PET-OMAD-S (machine-learned potential) predicts that hexagonal hafnium diboride has a modulus of rigidity (Hill average) of 207.8 GPa, a VRH-averaged elastic modulus E of 477.1 GPa, an elastic stiffness coefficient c11 of 538.1 GPa, an elastic stiffness coefficient c12 of 47.72 GPa, an elastic stiffness coefficient c13 of 127.1 GPa and an elastic stiffness coefficient c33 of 364.3 GPa. In experiments on HfB2 (P6/mmm), the shear modulus is 223 GPa (ceramic) and the Young's modulus is 500 GPa (298 K).
GGA-PBEsol gives CuAu-ordered Ga0.5Al0.5N ((001) plane strained biaxially by +2.4%) a modulus of rigidity (Hill average) of 108.9 GPa, a VRH-averaged elastic modulus E of 271.5 GPa, an elastic stiffness coefficient c11 of 355.9 GPa, an elastic stiffness coefficient c12 of 48.02 GPa and an elastic stiffness coefficient c13 of 143.6 GPa.